Simulation summary

Q: What does TM give for SrLaPd4As4 (Cmmm) (remark: doubtful: it includes the strain energy of another functional's geometry)?
A: The ΔH$_{f}$ is -0.87 eV atom⁻¹.

Task: estimate the optB88-vdW result for ScAgSe$_{2}$ (R3m) (remark: doubtful: it includes the strain energy of another functional's geometry).
Answer: ΔH$_{f}$ -1.17 eV atom⁻¹

Q: What does LDA give for NaGaIn2Cl6 (R-3)?
A: The ΔH$_{f}$ is -1.26 eV atom⁻¹.

Q: What does PBEsol give for Ba$_{2}$PbV$_{6}$O$_{18}$ (C222)?
A: The ΔH$_{f}$ is -2.49 eV atom⁻¹.

Task: estimate the PBEsol result for CaMgTl$_{2}$Cl$_{6}$ (R-3).
Answer: ΔH$_{f}$ -1.71 eV atom⁻¹

Task: estimate the LDA result for Re7Os (P-6m2).
Answer: ΔH$_{f}$ -0.03 eV atom⁻¹

Q: What does SCAN give for Pb$_{4}$SeS$_{2}$Te (Pmmm) (remark: doubtful: it includes the strain energy of another functional's geometry)?
A: The ΔH$_{f}$ is -0.48 eV atom⁻¹.

Task: estimate the PBEsol result for Hg$_{2}$MgZn$_{3}$S$_{6}$ (Cm).
Answer: ΔH$_{f}$ -0.69 eV atom⁻¹

Q: What does PBEsol give for La$_{4}$Y$_{4}$Bi$_{3}$Sb (I4mm)?
A: The ΔH$_{f}$ is -0.78 eV atom⁻¹.

Q: What does r2SCAN give for Ta$_{5}$Pt (Cmmm)?
A: The ΔH$_{f}$ is -0.25 eV atom⁻¹.

Q: What does PBEsol give for Ca2MgSe3 (Cc)?
A: The ΔH$_{f}$ is -1.54 eV atom⁻¹.

Task: estimate the HSE06 result for Ta$_{2}$V$_{2}$WMo (P4mm).
Answer: ΔH$_{f}$ -0.09 eV atom⁻¹

Q: What does PBEsol give for MnZn$_{3}$Se$_{4}$ (P-43m)?
A: The ΔH$_{f}$ is -0.49 eV atom⁻¹.

Q: What does HSE06 give for Sr$_{2}$PtAuZn$_{2}$Si$_{4}$ (C222)?
A: The ΔH$_{f}$ is -0.54 eV atom⁻¹.

Q: What does r2SCAN give for Ta$_{2}$HfMoP$_{4}$ (P3m1)?
A: The ΔH$_{f}$ is -0.99 eV atom⁻¹.

Q: What does r²SCAN+D3(BJ)-ATM give for ScNbO$_{4}$ (I4$_{1}$/a) (remark: doubtful: it includes the strain energy of another functional's geometry)?
A: The ΔH$_{f}$ is -3.36 eV atom⁻¹.

Q: What does PBEsol give for Ba$_{2}$In (I4/mcm)?
A: The ΔH$_{f}$ is -0.28 eV atom⁻¹.

Task: estimate the MS1 result for Li$_{4}$CdN$_{2}$ (R-3m).
Answer: ΔH$_{f}$ -0.30 eV atom⁻¹

Q: What does HSE06 give for SrIrF6 (R-3)?
A: The ΔH$_{f}$ is -2.59 eV atom⁻¹.

Task: estimate the vdW-DF2 result for CsSrCO3F (P-6m2).
Answer: ΔH$_{f}$ -2.68 eV atom⁻¹

Task: estimate the r2SCAN result for TlErTe$_{2}$ (R-3m) (remark: not the ground state; doubtful: the cell isn't fully relaxed).
Answer: ΔH$_{f}$ -1.38 eV atom⁻¹

Q: What does r²SCAN+SOC give for HfIr2In (I4/mmm)?
A: The ΔH$_{f}$ is -0.74 eV atom⁻¹.

Q: What does PET-MAD-S 1.6 (machine-learned potential) give for Ag3TaSe2Te2 (Cmm2)?
A: The ΔH$_{f}$ is -0.37 eV atom⁻¹.

Q: What does PBEsol give for ordered Sc$_{0.875}$In$_{0.125}$N (P4/mmm)?
A: The ΔH$_{f}$ is -1.77 eV atom⁻¹.